formula & system & method & remark & result \\
\hline
O(2×2)/Ru(0001) surface with hcp-site O at 1/4 ML coverage & C atom (bonded to 3 H and Si; C-Si 1.90 Å) of intact adsorbed SiMe4, coverage 0.99 per nm² & r²SCAN on r²SCAN+rVV10 geometries & - & atoms-in-molecules (AIM) charge on C in the ground state -0.75 e; Bader atomic charge q(C) in the core-hole final state, hole charge counted -1.46 e; increase in the adsorbate's Bader electron population with the core hole (an overestimate of the charge transfer) 0.32 \\
α-cristobalite SiO$_2$ (101) with silanol number α$_{OH}$ = 4.9 nm⁻² (single silanols) & C atom (in C12H30HfN3; bonded to 3 H and C; one of 6 alike) of the adsorbed product of the step O-H* + Hf(NEt2)4 → O-Hf(NEt2)3* + HNEt2, coverage 0.61 per nm² & r²SCAN on r²SCAN+rVV10 geometries & the product may have lower forms & atoms-in-molecules (AIM) charge on C in the ground state -0.07 e; Bader atomic charge q(C) in the core-hole final state, hole charge counted -1.13 e; increase in the adsorbate's Bader electron population with the core hole (an overestimate of the charge transfer) 0.06; initial-state C 1s CLS range over like atoms (max − min) 0.38 eV \\
bare Mo(110) slab & C atom (in C8H10O2Ru; bonded to 3 C and Ru; one of 2 alike) of the adsorbed product of the step Ru(dmbd)(CO)3 → Ru(dmbd)(CO)2* + CO* (dmbd = 2,3-dimethylbutadiene), coverage 0.89 per nm² & r²SCAN on r²SCAN+rVV10 geometries & the product may have lower forms; a charge-transfer final state, so the main line may lie higher & Bader atomic charge q(C) in the core-hole final state, hole charge counted -1.19 e; increase in the adsorbate's Bader electron population with the core hole (an overestimate of the charge transfer) 0.86 \\